Computed values

We ran AK13 on BaCaMg$_4$As$_4$ [Cmmm] and found that its 50th-percentile optical transition energy is 4.493 eV.
When CH$_4$ [I$\bar{4}$3m] is calculated with rev-vdW-DF2, the 50th-percentile optical transition energy is 11.89 eV.